r²SCAN+rVV10 gives the etch step SF4(g) → F (on 1 W) + SF3 (on 1 O) (SF4 breaking its S-F bond) on bare (001) surface of monoclinic WO3 (cell area 1.08 nm²) an interatomic F-S distance in the activated complex (bond cleaved by the reaction) of 2.11 Å and a lower bound on the magnitude of the transition-state imaginary frequency of 236 cm^-1.